Simulation summary

tetragonal ZnCo3 in P4/mmm, (110) slab, 5.3 Å film
functional: DFT-PBEsol
specific surface energy: 2.44 J/m2

trigonal Zr2YN3 in P-3m1, (11-20) slab, 9.8 Å film
functional: DFT-PBEsol
average DOS within approximately ±0.2 eV of the Fermi level: 0.426 states/eV per atom

UH2O4 in Cmce, Np substituting for U, 1 in 8
functional: DFT-PBEsol
M_tot per cell: 1 Bohr magnetons

monoclinic NbZr3Si4C8 in Pm
functional: r²SCAN-L
average DOS within approximately ±0.4 eV of the Fermi level: 0.227 states/eV per atom

monoclinic Pt2Sn3S10 in C2/m
functional: r²SCAN+rVV10
effective mass of electrons: 0.71 m0

orthorhombic Ag2Sr2TeSBr2 in Imma
functional: DFT-HSE06
calculated Eg: 1.68 eV

Y3LaO6 in R-3
functional: DFT-HSE06
calculated Eg: 5.12 eV

tetragonal Zn2Ag2La in I4/mmm, (100) slab, 4.3 Å film
functional: DFT-HSE06
work function: 3.65 eV